Calculated properties

alumotantite (TaAlO4), gallium incorporated on the aluminum sublattice (Ga(Al)); the study of a defect (r²SCAN, against HSE06's band edges, with one trapped carrier's self-interaction removed); defect's formation energy in mid-gap, under the growth that favours it 0.30 eV; defect's formation energy in mid-gap on its cheapest site, under the growth that favours it 0.30 eV
orthorhombic NbBi3O7 (space group C222_1, orthorhombic), nickel incorporated on the bismuth sublattice (Ni(Bi)); the study of a defect (r²SCAN, against HSE06's band edges); defect's formation energy in mid-gap, under the growth that favours it 1.02 eV
Pb4Zr3TiO12 (space group I4mm), Zr on Pb's site; the study of a defect (r²SCAN, against HSE06's band edges, with one trapped carrier's self-interaction removed); defect's formation energy in mid-gap, under the growth that favours it 0.14 eV
zinc-blende GaN (space group F-43m), interstitial Ni; the study of a defect (r²SCAN, against HSE06's band edges); defect's formation energy in mid-gap, under the growth that favours it 4.95 eV; interstitial's formation energy in mid-gap, from its element 4.28 eV
tetragonal In2Ba4Te2Se5 (space group P4/mbm, tetragonal), magnesium incorporated on the indium sublattice (Mg(In)); the study of a defect (r²SCAN+rVV10, against HSE06's band edges, with one trapped carrier's self-interaction removed); defect's formation energy in mid-gap, under the growth that favours it -0.06 eV
monoclinic Al2Cu2TeS3 (space group C2, monoclinic), bromine interstitial (Br(i)); the study of a defect (r²SCAN, against HSE06's band edges); defect's formation energy in mid-gap, under the growth that favours it 3.30 eV; interstitial's formation energy in mid-gap, from its element 2.06 eV
monoclinic Zn2Si2SbAs3 (space group C2, monoclinic), silver incorporated on the zinc sublattice (Ag(Zn)); the study of a defect (r²SCAN, against HSE06's band edges); defect's formation energy in mid-gap, under the growth that favours it 0.77 eV; defect's formation energy in mid-gap on its cheapest site, under the growth that favours it 0.77 eV
trigonal MgBaO2 (space group P3_121, trigonal), interstitial magnesium (Mg(i)); the study of a defect (r²SCAN, against HSE06's band edges); defect's formation energy in mid-gap, under the growth that favours it -0.48 eV; interstitial's formation energy in mid-gap, from its element -0.97 eV